Simulation summary

FeMnSrAs₂ [I4̄m2] was studied in DFT (r2SCAN), where its mean atoms-in-molecules (AIM) charge on Sr equals 1.47 e, its mean atoms-in-molecules (AIM) charge on Mn equals 0.72 e, its mean atoms-in-molecules (AIM) charge on Fe equals 0.49 e and its mean atoms-in-molecules (AIM) charge on As equals -1.34 e.

Within DFT (r2SCAN), Zr3BBi [Cmcm] is found to have a mean atoms-in-molecules (AIM) charge on Zr of 1.27 e, a mean atoms-in-molecules (AIM) charge on B of -2.22 e and a mean atoms-in-molecules (AIM) charge on Bi of -1.59 e.

Within DFT (r2SCAN), Sc3Fe [Immm] is found to have a mean atoms-in-molecules (AIM) charge on Sc of 0.92 e and a mean atoms-in-molecules (AIM) charge on Fe of -2.75 e.

Within DFT (r2SCAN), Rh₃Ta₄ [P6/mmm] is found to have a mean atoms-in-molecules (AIM) charge on Ta of 0.76 e and a mean atoms-in-molecules (AIM) charge on Rh of -1.01 e.

Within r²SCAN+rVV10, Bi₄Mg₃Ba₂ [Cmce] is found to have a mean atoms-in-molecules (AIM) charge on Ba of 1.23 e, a mean atoms-in-molecules (AIM) charge on Mg of 1.47 e and a mean atoms-in-molecules (AIM) charge on Bi of -1.71 e.

BeTlCsBr₄ [P2₁/m] was studied in r²SCAN+rVV10, where its mean atoms-in-molecules (AIM) charge on Cs equals 0.86 e, its mean atoms-in-molecules (AIM) charge on Tl equals 0.70 e, its mean atoms-in-molecules (AIM) charge on Be equals 1.69 e and its mean atoms-in-molecules (AIM) charge on Br equals -0.81 e.

C₂H₆N₄O₄PRb [Fdd2] was studied in r²SCAN+rVV10, where its mean atoms-in-molecules (AIM) charge on Rb equals 0.90 e, its mean atoms-in-molecules (AIM) charge on C equals 2.00 e, its mean atoms-in-molecules (AIM) charge on P equals 3.77 e, its mean atoms-in-molecules (AIM) charge on O equals -1.42 e, its mean atoms-in-molecules (AIM) charge on N equals -1.48 e and its mean atoms-in-molecules (AIM) charge on H equals 0.49 e.

Within r²SCAN+rVV10, Bi₃Ba₈SbBr₄ [R3̄m] is found to have a mean atoms-in-molecules (AIM) charge on Ba of 1.34 e, a mean atoms-in-molecules (AIM) charge on Bi of -1.79 e, a mean atoms-in-molecules (AIM) charge on Sb of -1.85 e and a mean atoms-in-molecules (AIM) charge on Br of -0.88 e.